Task: estimate the r2SCAN result for TlSbO4 (space group C2/c).
Answer: magnetic moment 0.00 μB/atom

Task: estimate the r2SCAN result for Ba₃Tb₂O₈ (space group Cmce, no. 64) (remark: 4f moments left out).
Answer: magnetic moment 0.00 μB/atom

Q: What does r2SCAN give for Sc₃AsTe (space group P4/nmm, no. 129) (remark: the magnetic order is undecided)?
A: The magnetic moment is 0.07 μB/atom.

Task: estimate the r2SCAN result for CuCo₃Ge₄ (space group R3, no. 146).
Answer: magnetic moment 0.12 μB/atom

Task: estimate the r2SCAN result for Mg3AsP (space group P3m1).
Answer: magnetic moment 0.00 μB/atom

Task: estimate the r2SCAN result for Pt₂RhNi₃ (space group C2/m, no. 12).
Answer: magnetic moment 0.59 μB/atom

Q: What does r2SCAN give for tetragonal RuTa?
A: The magnetic moment is 0.00 μB/atom.

Q: What does r2SCAN give for Ru7PtB16 (space group Imm2)?
A: The magnetic moment is 0.00 μB/atom.

Task: estimate the PBEsol result for Ta4C2As (space group P63/mmc).
Answer: magnetic moment 0.00 μB/atom

Q: What does r2SCAN give for Ta₉Zr₄C₁₁ (space group P3̄m1, no. 164)?
A: The magnetic moment is 0.00 μB/atom.

Task: estimate the r2SCAN result for Sc4RuPd3 (space group P4/mmm).
Answer: magnetic moment 0.00 μB/atom

Task: estimate the r2SCAN+rVV10 result for OsC₂O₂IBr (space group Cc, no. 9).
Answer: magnetic moment 0.00 μB/atom

Task: estimate the r2SCAN+rVV10 result for WIn₂O₄ (space group C2, no. 5).
Answer: magnetic moment 0.00 μB/atom

Q: What does r2SCAN give for Zr₂SrCN₂ (space group P3̄m1, no. 164)?
A: The magnetic moment is 0.00 μB/atom.

Task: estimate the r2SCAN result for SrZnAlF7 (space group C2/c).
Answer: magnetic moment 0.00 μB/atom

Q: What does r2SCAN give for Zr₅Sc₂Li₂N₈ (space group P3m1, no. 156)?
A: The magnetic moment is 0.00 μB/atom.